{"compound": "Al3Hf", "space_group": "I4/mmm", "system": "0.2 at.% excess Al, D022 structure", "method": "r2SCAN + transition-state theory with r2SCAN vibrations", "remark": "this method missed its lab check on diffusion in compounds; a lower path may exist", "Ea of the formula-unit net-transport diffusivity (not tracer) at 300 °C, ⊥ c [eV]": 3.36, "common logarithm of the basal-plane net-transport diffusivity (not the tracer value) of whole formula units in cm²/s at 100 °C": -47.5, "common logarithm of the basal-plane net-transport diffusivity (not the tracer value) of whole formula units in cm²/s at 300 °C": -31.8, "common logarithm of the basal-plane net-transport diffusivity (not the tracer value) of whole formula units in cm²/s at 400 °C": -27.4, "pre-exponential factor of the net-transport (non-tracer) diffusion coefficient of whole formula units in the basal plane [cm²/s]": 0.005, "ΔV* of the net-transport diffusivity of whole formula units (not tracer), in the basal plane [atomic volumes]": 0.81}